Simulation summary

| Crystal | Symmetry | Case | Theory | Remark | Result |
|---|---|---|---|---|---|
| Al11LaRh | P-1 | neutral v(Al) defect (next to 10 Al), 26-atom cell | vdW-DF-cx | - | DOS within ~0.4 eV of E_F 0.400 states/eV per atom |
| AgInZn | P3m1 | neutral v(Ag) defect, 27-atom cell | DFT-r2SCAN | - | average outward relaxation of the first-neighbor shell around the defect -0.100 Å; greatest distance moved by any host atom 0.362 Å |
| IrLa3 | - | (100) surface slab, about 11 Å thick | DFT-PBEsol | - | lattice constant a 6.496 Å; lattice constant b 9.979 Å; avg. NN distance r_NN 2.793 Å; out-of-plane distance between the outermost atoms 10.04 Å |
| NTeTi3 | Cmcm | neutral Te(Ti) defect (site 1 of 2), 30-atom cell | optPBE-vdW | - | DOS within ~0.4 eV of E_F 0.684 states/eV per atom |
| Cu2Sb2SnSr | P-3m1 | neutral Sn(Sr) defect, 24-atom cell | DFT-PBEsol | doubtful | DOS within ~0.4 eV of E_F 0.255 states/eV per atom |
| Ga2InP2Sb | Imm2 | - | DFT-PBEsol | - | volume 24.4 Å^3/atom |
| Nb2CN | Imm2 | (100) surface, 7.4 Å film | PET-OMAD-S (machine-learned potential) | - | specific surface energy 2.82 J m⁻² |
| Cu3Rh3S8 | R-3m | - | r2SCAN+D3(BJ)+SOC | - | DOS within ~0.4 eV of E_F 0.625 states/eV per atom |